Within HSE06@PBE, orthorhombic AuRbO2 (space group Cmcm, orthorhombic) is found to have a theoretical band gap of 3.37 eV.
Within optB86b-vdW, trigonal Ge2Sc2Te5 (space group P-3m1, trigonal) is found to have a theoretical band gap of 0.72 eV.
Within PBEsol, NbVO4 (space group Pmn21) (+2.25% uniaxial strain along [010]) is found to have a density of states within about 0.4 eV of the Fermi level of 0.440 states/eV per atom, a spin polarisation near the Fermi level of 64.46 %, a largest spin moment on one atom of 1.592 μB, an energy relative to the unstrained cell of 2.223 meV/atom and a uniaxial stress, positive in tension of 3.105 GPa.
triclinic Zr2N2O (space group P1, triclinic) (under uniaxial strain of -3% in the [001] direction) was studied in HSE06@PBE, where its theoretical smallest direct gap equals 3.196 eV.